{"formula": "a vacancy on an outer site of N in free-standing monolayer MoSi2N4", "xc": "DFT-HSE06", "most stable charge with Fermi level in mid gap [e]": 0.00, "highest stable charge [e]": 1, "lowest stable charge [e]": -1}
{"formula": "W adsorbed on free-standing single-layer WSi₂N₄", "xc": "DFT-HSE06", "most stable charge with Fermi level in mid gap [e]": 0.00, "highest stable charge [e]": 1, "lowest stable charge [e]": -1}
{"formula": "V-for-S substitution in freestanding monolayer 2H-WS₂", "xc": "rev-vdW-DF2", "most stable charge with Fermi level in mid gap [e]": 0.00}
{"formula": "Fe_Pt in free-standing monolayer 1T-PtSe₂", "xc": "r²SCAN+rVV10", "most stable charge with Fermi level in mid gap [e]": 0.00}
{"formula": "Se on W's site in free-standing monolayer 2H-WSe2", "xc": "DFT-HSE06", "most stable charge with Fermi level in mid gap [e]": 0.00, "highest stable charge [e]": 1, "lowest stable charge [e]": -1}
{"formula": "Mo_W in free-standing monolayer Janus 2H-WSSe", "xc": "DFT-HSE06", "most stable charge with Fermi level in mid gap [e]": 0.00, "only stable charge [e]": 0.00}
{"formula": "O_Te point defect in suspended monolayer 2H-MoTe₂", "xc": "r²SCAN+rVV10", "most stable charge with Fermi level in mid gap [e]": 0.00}
{"formula": "substitutional defect O_S in an unsupported GaS sheet one monolayer thick", "xc": "dielectric-dependent range-separated hybrid r²SCAN", "most stable charge with Fermi level in mid gap [e]": 0.00, "highest stable charge [e]": 0.00, "lowest stable charge [e]": -1}
{"formula": "OH occupying one Se site in an unsupported 1T-phase HfSe₂ monolayer", "xc": "dielectric-dependent range-separated hybrid r²SCAN", "most stable charge with Fermi level in mid gap [e]": 1, "highest stable charge [e]": 1, "lowest stable charge [e]": -1}
{"formula": "Mo on S's site in free-standing monolayer MoSSe (Janus 2H)", "xc": "dielectric-dependent range-separated hybrid r²SCAN", "most stable charge with Fermi level in mid gap [e]": 0.00, "highest stable charge [e]": 1, "lowest stable charge [e]": -1}
{"formula": "substitutional defect Zn_Ga in an unsupported GaSe sheet one monolayer thick", "xc": "rev-vdW-DF2", "most stable charge with Fermi level in mid gap [e]": -1}
{"formula": "missing Mo atom next to an adsorbed H atom in unsupported monolayer 2H-MoSe₂", "xc": "dielectric-dependent range-separated hybrid r²SCAN", "most stable charge with Fermi level in mid gap [e]": 0.00, "highest stable charge [e]": 1, "lowest stable charge [e]": -2}
{"formula": "Cl on Te's site in free-standing monolayer 2H-WTe2", "xc": "rev-vdW-DF2", "most stable charge with Fermi level in mid gap [e]": 1}
{"formula": "V_Mo point defect in a suspended 2H-MoS₂ monolayer", "xc": "dielectric-dependent range-separated hybrid r²SCAN", "most stable charge with Fermi level in mid gap [e]": 0.00, "highest stable charge [e]": 1, "lowest stable charge [e]": -2}
{"formula": "free-standing single layer of BiOCl with one Cl atom missing", "xc": "rev-vdW-DF2", "most stable charge with Fermi level in mid gap [e]": 1}
{"formula": "substitutional O on the P site in freestanding single-layer black phosphorus", "xc": "DFT-HSE06", "remark": "a charge is only barely stable", "most stable charge with Fermi level in mid gap [e]": 0.00, "highest stable charge [e]": 1, "lowest stable charge [e]": -1}